DFT results

With r²SCAN, we obtain for the Σ5 (310)[001] symmetric tilt coincidence-site-lattice boundary in CsCl-type IrAl with Mg occupying the Ir site (one solute atom per 0.85 nm²) (remark: not checked against measurements) a ΔW_sep per solute atom (Rice-Wang), as-cleaved solute site, negative for embrittlement of -1.45 eV, a change in ideal work of separation per area, solute remaining where cleavage leaves it of -0.27 J m-2 and a free-surface segregation energy ΔE_seg^FS in IrAl, relative to the solute on a substitutional bulk site, with the solute where cleavage leaves it (negative = segregation favored) of -2.51 eV.
With PBEsol, we obtain for Ag at the Mo(110)/bcc Ta(110) coincidence interface (one solute atom per 0.63 nm², matched at 9:8 surface cells, rotated by 19.5°, Ta strained by 1.1% and 1.1%) (remark: the same calculation in r2SCAN missed its lab check; an idealized interface, with no sites tried inside the Ta; an atom of the conductor has entered the other material) a change in Griffith work of interfacial separation per solute atom (Rice-Wang, negative if embrittling), solute on the tantalum fracture surface of -2.68 eV.